DFT results

Calculations on an O atom (bonded to 3 Ga; 2.69 Å from the defect) at an O vacancy holding two H (charge 0; as two H on metals; the missing O was bonded to 3 Ga; nearest metals Ga at 1.6 Å, Ga at 2.0 Å, Ga at 2.1 Å, Ga at 3.0 Å and Ga at 3.6 Å) in amorphous Ga2O3 with DFT-r2SCAN (remark: not checked against measurements; a learned potential made the glass; with the core hole its sign may differ) yield an initial-state O 1s binding-energy shift (relative to its element's mean in the defect-free film) of -0.03 eV and an initial-state O 1s binding-energy shift (relative to the same atom without the defect) of -0.09 eV. Calculations on an O atom (bonded to 3 Ga and 1 Zn; 3.95 Å from the defect) at an O vacancy with one H 2.9 Å away (charge -1; as H on metal; the missing O was bonded to 3 Ga; the metals nearest to the vacant site are Ga at 1.6 Å, Ga at 1.6 Å, Ga at 2.1 Å, Ga at 3.4 Å and Ga at 3.4 Å) in amorphous Ga-Zn-O with Ga:Zn = 5:1 with DFT-r2SCAN (remark: not checked against measurements; a learned potential made the glass; metals trap two of the electrons; without the cell's charged background, about 0.2 eV higher per unit of positive charge; with the core hole its sign may differ) yield an initial-state O 1s binding-energy shift (relative to its element's mean in the defect-free film) of -0.11 eV and an initial-state O 1s binding-energy shift (relative to the same atom without the defect) of -0.05 eV. With DFT-r2SCAN, we obtain for an O atom (bonded to 1 Ga and 3 Zn; 2.96 Å from the defect) at interstitial H (charge -1; as H on metal; nearest metals Zn at 1.6 Å, Zn at 1.7 Å, Zn at 2.8 Å, Zn at 2.8 Å and Ga at 2.9 Å) in non-crystalline In–Ga–Zn oxide with [In]:[Ga]:[Zn] = 1:3:6 (remark: not checked against measurements; a learned potential made the glass; usually not the lowest form at this charge; includes a lasting rearrangement of the glass; without the cell's charged background, about 0.2 eV higher per unit of positive charge; with the core hole its sign may differ) an initial-state O 1s binding-energy shift (relative to its element's mean in the defect-free film) of 0.46 eV and an initial-state O 1s binding-energy shift (relative to the same atom without the defect) of -0.28 eV. With DFT-r2SCAN, we obtain for an O atom (neighbours Ga at 1.81 Å (which has 4 O), Ga at 1.91 Å (4 O), Ga at 2.01 Å (6 O); 3.63 Å from the defect) at an O vacancy (charge 0; the missing O was bonded to 3 Ga; nearest metals Ga at 1.4 Å, Ga at 1.8 Å, Ga at 2.2 Å, Ga at 3.4 Å and Ga at 3.4 Å) in amorphous In-Ga-O with In:Ga = 1:5 (remark: not checked against measurements; a learned potential made the glass; with the core hole its sign may differ) an initial-state O 1s binding-energy shift (relative to its element's mean in the defect-free film) of 0.12 eV and an initial-state O 1s binding-energy shift (relative to the same atom without the defect) of 0.57 eV.